Compound	Case	Functional	Remark	Coverage-induced change in adsorption energy from the clean surface (positive if weaker) [eV]
atomic O adsorbed on Mo(110) precovered with 1.1 PhMe per nm²	slab cell with a surface area of 1.75 nm²	rev-vdW-DF2	this method missed its lab check on clean surfaces; the clean surface's cell may differ in width	-0.01
CH3CH2O adsorbed on Ru(0001) precovered with 0.6 cymene per nm²	1.59 nm² cell, cymene: p-cymene	r2SCAN+rVV10//rev-vdW-DF2	the same calculation in rev-vdW-DF2 missed its lab check on clean surfaces; the clean surface's cell may differ in width	0.09
OOH adsorbed on the Rh(111) surface precovered with 11.9 × 10^14 O atoms/cm²	slab cell with a surface area of 1.01 nm²	RPBE//rev-vdW-DF2	the same calculation in rev-vdW-DF2 missed its lab check on clean surfaces; the layer rearranges into a higher form than its reference, and a lower one may exist; an adsorbed state may be short-lived; a bond is so stretched that an adsorbate may be little more than its pieces; includes a transfer of charge that depends on the cell, and is probably overstated	0.91